Calculated properties

Formula, Space group, Functional, Calculated band gap [eV]
Ti3InGa2, P4/mmm, HISS, 0.00